Task: estimate the PBEsol result for metallic lithium (R-3m, no. 166).
Answer: lattice constant a 4.833 Å, lattice constant c 2.981 Å, density 0.573 g/cm³, mean distance to the nearest neighbour 2.962 Å and mean distance from Li to its 8 nearest neighbours 2.967 Å
In the lab, Li (bcc, Im-3m) shows a density of 0.53 g/cm³ (293 K).

Task: estimate the PBE result for a (110) slab of zinc blende gallium mononitride (F-43m, no. 216) (t_film = 20.7 Å).
Answer: electron affinity 3.98 eV
In the lab, GaN (P63mc) shows an electron affinity of 4.1 eV.